ordered Na$_{0.75}$Li$_{0.25}$H$_2$OCl [C2/m]; DFT (LDA) (remark: doubtful: it includes the strain energy of another functional's geometry); formation energy: -1.53 eV/atom
CoNiSi$_4$ [P4/mmm]; DFT-PBE; formation energy: -0.43 eV/atom
ZrSnSe$_4$ [P2/m]; SevenNet-l3i5 (machine-learned potential) (remark: doubtful: it includes the strain energy of another functional's geometry); formation energy: -0.80 eV/atom
TaNbWSe$_4$S$_2$ [Cm]; DFT (LDA) (remark: doubtful: it includes the strain energy of another functional's geometry); formation energy: -0.93 eV/atom
In$_4$AlGaP$_3$As$_3$ [Cm]; DFT-r2SCAN; formation energy: -0.42 eV/atom
ordered Sn$_{0.5}$Ge$_{0.5}$Te$_{1.5}$Se$_{0.5}$, freestanding sheet; MACE-MPA-0 (machine-learned potential); formation energy: -0.06 eV/atom
Ba2SrPt3Sb3 [R32]; DFT-PBE; formation energy: -0.88 eV/atom
HfGeO4 [I41/a]; SevenNet-l3i5+D3(BJ) (machine-learned potential); formation energy: -2.69 eV/atom